First-principles data

At the a constant relaxation time in r2SCAN level, Ga3DyGe3 [No. 146] (temperature: 300) shows an intrinsic (undoped) thermoelectric power at room temperature of -28 μV K⁻¹.